Simulation summary

Compound, Space group, Method, Calculated energy band gap [eV]
TaAs₂, C2/m, sX-LDA, 0.0